Formula	Symmetry	Method	Minimum optical phonon frequency ω<sub>min</sub> at the Γ point (imaginary modes negative) [cm⁻¹]
SrAg<sub>3</sub>	#59	MACE-MPA-0 (machine-learned potential)	55.82